Simulation summary

pseudomorphic zirconium on titanium (0001) | rev-vdW-DF2 (remark: the same calculation in r2SCAN+rVV10 missed its lab check on wetting; the slab's magnetism may be an artefact; a layer relaxed to another structure in this method) | ΔE_f (ML 1) per atom vs. unstrained bulk metal, negative for wetting: 0.09 eV | film growth energy per atom for monolayer 2, referenced to the relaxed bulk metal: 0.15 eV | difference in surface energy between the 1 ML-covered and clean substrate, film atoms referenced to the bulk metal: 0.19 J/m^2 | E_b(1 ML) = (E_slab + N E_atom − E_ML/slab)/N: 6.27 eV | burial energy per atom of the first monolayer, below the substrate's top layer: 0.26 eV
interstitial H at the coincidence interface of C54 TiSi2(001) with Ta-terminated WC-type TaN(0001), one solute atom per 1.38 nm², matched at 7:19 surface cells, rotated by 4.2°, TaN strained by -1.2% and -1.8%, with a the shortest axis and c the longest | r2SCAN (remark: this method missed its lab check; an idealized interface, with no sites tried inside the TaN; the host has moments that may be an artifact; the conductor would break within itself first) | change in Griffith work of interfacial separation per solute atom (Rice-Wang, negative if embrittling), solute on the TaN fracture surface: -1.31 eV | change in Griffith work of interfacial separation due to the solute, per unit area, solute on the TaN free surface after cleavage: -0.15 J/m^2
α-quartz SiO2 (space group P3_221, no. 154), carbon at an interstitial site, spin magnetic moments of 0 and 1 μB in charge states +2 and +1, respectively | DD-r2SCAN (remark: the same atoms are lower as another defect; one charge is never the lowest (negative U); such values missed their lab check) | E_em for electron capture at q = +2 (vertical, if radiative): 3.49 eV | optical ionization energy (vertical) for electron detrapping from charge +1: 10.50 eV | vertical PL energy, valence band hole captured by the defect at q = +1: 0.08 eV | optical ionization energy (vertical) for hole detrapping from charge +2: 7.09 eV
clean Ru(0001), band of the Ru-N stretch of NH bonded to C and Ru (one mode per cell) at the reacting site after the step aniline → NHPh* + H* (aniline dissociates at a bond to H), 1.0 nm² supercell | rev-vdW-DF2 (remark: not checked against measurements; the product may have lower forms) | absolute IR intensity A per cell (E-field perpendicular to the surface): 2.8 km/mol